Simulation summary

TiN (100)/Rb<sub>2</sub>Se (111) interface | r2SCAN+rVV10 | shortest interatomic distance across the interface 2.94 Å | interface dipole 1.64 eV